Ca2LaSbN (space group P4/mmm) | r2SCAN | PDOS(EF) of calcium 3d orbitals per eV per atom of Ca: 0.43 | PDOS(EF) of lanthanum 5d orbitals per eV per atom of La: 0.97 | PDOS(EF) of lanthanum 4f orbitals per eV per atom of La: 0.081 | PDOS(EF) of antimony 5s orbitals per eV per atom of Sb: 0.012 | PDOS(EF) of antimony 5p orbitals per eV per atom of Sb: 0.055 | PDOS(EF) of nitrogen 2p orbitals per eV per atom of N: 0.024